| compound | symmetry | case | theory | result |
|---|---|---|---|---|
| Hg2BrI | I4mm | +3% biaxial strain in the (110) plane | r2SCAN | electron band mass 0.38 m_e |
| SiSn | P6₃/mmc | - | PBE | formation energy 0.40 eV per atom |
| Zn₉Co₂Ca | P6/mmm | under biaxial strain of -3.6% in the (0001) plane | PBEsol | V/N 14.6 Å³ per atom |
| CaAgCoAs2 | I-4m2 | -1.5% biaxial strain in the (001) plane, other dimensions held | PBE | magnetization M 0.00 μ_B/atom |